Computed values

Compound, Space group, Case, Method, Remark, Result
C2H5 adsorbed on α-cristobalite SiO2(101) with 4.9 single silanols per nm², -, "coverage 0.61 per nm², intact", rev-vdW-DF2//r²SCAN+rVV10, the same calculation in r2SCAN+rVV10 missed its lab check, adsorption energy (negative if bound) -0.36 eV
Mo, Im-3m, "step along [1-10] on the (110) surface, unreconstructed, one layer high, from the vicinal (5 5 -2) surface with terraces 7.8 Å wide", DFT (PBEsol), -, "decrease in step formation energy per step period upon structural relaxation 351 meV; number of missing neighbors within 3.25 Å per step period, in excess of those of the terraces 4; periodicity L along the step direction 4.42 Å; height of the surface step 2.21 Å"
I atom elimination from SnFI upon gas-phase electron capture to leave the SnF⁻ anion, -, -, CCSD(T)//ωB97X-D3(BJ), not checked against measurements, minimum energy thermochemically required for the reaction at 0 K 1.63 eV
adsorption of ZrCl4 on fluorinated anatase TiO2(101) bearing 5.2 terminal and 5.2 bridging F per nm², -, "coverage 0.86 per nm², intact", r²SCAN+rVV10, -, shortest bond from adsorbate Zr to surface F 2.41 Å; maximum change in Zr–Cl bond length upon adsorption 0.028 Å
wurtzite GaN, P63mc, "Ru on Ga's site, net spin 0 μB at charge +1 and 1 μB at charge 0", DD-r²SCAN + one-dimensional multiphonon theory with HSE06 coupling, "from an extrapolated curve; other routes probably dominate; such values missed their lab check badly, and real capture can be far faster", σn(T = 300 K) for direct multiphonon capture of an electron at a defect of charge +1 1e-16 cm²
layered hexagonal (held flat) GaN with Sc on 41.7% of the cation sites, -, "clamped to the wurtzite phase's (0001) plane at 0% biaxial strain, one quasi-random Ga28Sc20N48 cell", DFT-LDA, not checked against measurements, film energy relative to the wurtzite-type film 242.1 meV per formula unit
the gas-phase dissociative ionization e⁻ + MeCpH → C5H5 (SMILES [C]1=CC=CC1) + CH3⁺ + 2 e⁻, -, parent molecule: 1-methylcyclopentadiene, r²SCAN-D4//ωB97X-D3(BJ), -, minimum energy thermochemically required for the reaction at 0 K 14.41 eV
zinc-blende GeSi, -, point defect Ba(Ge), DFT (r2SCAN), -, "net atomic charge of Ba from Bader analysis, defect charge state 0 1.10 e; net atomic charge of Ba from Bader analysis, defect charge state -1 1.14 e; net atomic charge of Ba from Bader analysis, defect charge state -2 1.16 e"
amorphous InGaZnO_x (In/Ga/Zn molar ratio 5/1/3), -, "O atom (bonded to 3 In and 1 Zn; 3.52 Å from the defect) at interstitial H (charge -1; as H on metal; nearest metals Zn at 1.7 Å, In at 2.0 Å, In at 3.0 Å, Zn at 3.1 Å and In at 3.5 Å)", LAK on r²SCAN geometries, such values missed their lab check; a learned potential made the glass; usually not the lowest form at this charge, ¹⁷O QCC (C_Q) 0.68 MHz
amorphous InGaZnO4 (cooled at 3 K/ps), -, "O atom (bonded to 2 In and 2 Zn at 1.98 to 2.29 Å), defect-free, quenched sample 8", HSE06 on r²SCAN geometries, such values missed their lab check; a learned potential made the glass, ¹⁷O QCC (C_Q) 1.90 MHz
Be-doped wurtzite ZnO with Be on 8.33% of cation sites, -, "(0001) film at -1% biaxial strain, one quasi-random Zn44Be4O48 cell", DFT (PBEsol), not checked against measurements, "ε11^S (static, ⊥ c) 9.45; ε33^S (static) 10.30"
SiH3N(CH3)2 adsorbed on Co/Si-terminated CoSi(100) precovered with 1.3 iPr-amd per nm², -, "1.56 nm² cell, iPr-amd: N,N'-diisopropylacetamidinate", optB88-vdW//rev-vdW-DF2, the same calculation in rev-vdW-DF2 missed its lab check on clean surfaces; it may split as it lands; an adsorbed state may be short-lived; the clean surface's cell may differ in width, change in adsorption energy relative to the clean surface (positive = weaker binding) 0.77 eV
gas-phase reaction InH2(NEt2) → InH + HNEt2, -, -, transition-state theory on ωB97M(2)//PBE0-D3(BJ), not checked against measurements, log10[k∞(200 °C)/s⁻¹] -8.8; log10[k∞(300 °C)/s⁻¹] -4.9; log10[k∞(400 °C)/s⁻¹] -2.2
amorphous Si40O70 cell representing SiOₓ at x = 1.75, -, "reaction Si-O + HF → Si-F + H-O of one molecule with one Si-O bond, at one 1.63 Å bond picked as typical, with the attacked Si bonded to 3 O and 1 Si, and the leaving O to 2 Si at an angle of 147° to the bond", r²SCAN+rVV10, the glass is a bond-switching model; the attacked bond doesn't fully break, "zero-point correction to ETS, with the free gas and the empty glass as reference 0.03 eV; ZPVE contribution to the reaction energy ΔEr (w.r.t. the gas-phase reactant and guest-free glass) 0.10 eV"
otherwise H-covered Si(001)-2×1 with rebonded SB steps, -, "reaction H2O(g) → OH* + H* (dissociative adsorption) at the two atoms of the upper terrace's last dimer (bare Si and bare Si), 4.73 nm² cell", transition-state theory on rev-vdW-DF2//r²SCAN+rVV10, r2SCAN+rVV10 missed its lab check on barriers, "base-10 logarithm of the rate constant (s⁻¹) at 1000 °C, with the adsorbed state as the initial state 12.3"
amorphous InGaZnO_x (In/Ga/Zn molar ratio 2/1/1), -, "In atom (bonded to 6 O; 3.91 Å from the defect) at an O vacancy (charge 0; the missing O was bonded to 1 In, 1 Ga and 1 Zn; nearest metals Ga at 1.4 Å, In at 1.8 Å, Zn at 2.0 Å, In at 3.6 Å and In at 3.8 Å)", DFT (r2SCAN), not checked against measurements; a learned potential made the glass; with the core hole its sign may differ, "In 1s binding energy shift without final-state effects, relative to the In average in the defect-free film -0.31 eV; initial-state contribution to the In 1s binding energy shift, referenced to the same atom with no defect present -0.10 eV"
hexagonal molybdenum monocarbide, P-6m2, point defect Co(Mo), DFT (r2SCAN), -, Co Bader charge 0.55 e; Co magnetic moment 0.0 μB; relaxation volume ΔV_rel -3.7 Å^3; shortest cobalt-carbon distance 2.18 Å; shortest cobalt-molybdenum distance 2.78 Å
zincblende ZnSe, No. 216, "boron replacing zinc, charge state +1", PBEsol (partly with r²SCAN force constants) + T-matrix, not checked against measurements; the defect's scattering is probably a little low; a weak resonance can come from the cell's size, resonance frequency for phonon scattering 3.0 THz
a-Si3N4 with 4.3 NH2/nm² and 4.3 NH/nm², -, "etch step (*N)3SiF + HF(g) → (*N)2SiF2 + *NH (HF breaking the Si-N back bond), at the Si that starts bonded to F at 1.60, N at 1.73, N at 1.76 and N at 1.78 Å, whose 1.78 Å bond breaks, 1.16 nm² cell", HSE06-D3(BJ)//r²SCAN+rVV10, "r2SCAN+rVV10 missed its lab check on barriers; its edge-sharing tetrahedra may be unusually reactive; one patch of a glass that a learned potential made; one site of one small amorphous model; the surface is metastable, as it has a lower form", "intrinsic activation barrier (referenced to the adsorbed reactants) 1.33 eV; ETS (relative to separated reactants) 0.57 eV; backward activation energy Ea,b 2.50 eV"
formation of BI2⁺ by gas-phase elimination of atomic F from the rearranged molecular ion BFI2⁺, -, -, ωB97M-V//ωB97X-D3(BJ), not checked against measurements, energy of dissociation at 0 K 4.16 eV
Si-doped polar orthorhombic HfO2 (Pca2₁) with Si on 6.25% of cation sites, -, "(001) film at -2% biaxial strain, one quasi-random Hf30Si2O64 cell, lowest unconstrained path found for polarization reversal in 32 formula units", DFT (PBEsol), not checked against measurements; the saddle is unconfirmed, ΔEsw (switching barrier) 16.3 meV per formula unit
cubic indium arsenide, F-43m, "point defect N(As), neutral", DFT (PBEsol), the host's gap nearly or wholly closes in this functional, isotropic on-site force constant of N 9.8 eV/Å²
van der Waals stack of two oppositely oriented HfSe2 monolayers in the AbC AcB arrangement, -, "sites lettered from the bottom, anions in capitals, in an applied vertical field D/ε0, positive upward, atoms held fixed, steps are vacuum above minus below, without the applied field's own drop", DFT-LDA, not checked against measurements; rough where the gap nearly closes, electrostatic potential jump at a displacement field of 2 V/nm 2215.4 mV
clean W(110), -, "C atom (bonded to 2 N, and to 3 W of the surface) of intact adsorbed 1,3-dimethylimidazol-2-ylidene, coverage 0.88 per nm²", r²SCAN ΔSCF on r²SCAN+rVV10 geometries, not checked against measurements, "core-level C 1s binding-energy shift (relative to C bonded to 2 N in gaseous IMe, after adding the adsorbate-free surface's work function) -0.23 eV; initial-state part of the C 1s shift (relative to C bonded to 2 N in gaseous IMe, after adding the adsorbate-free surface's work function) 2.96 eV; final-state (screening) part of the C 1s shift (relative to C bonded to 2 N in gaseous IMe, after adding the adsorbate-free surface's work function) -3.19 eV"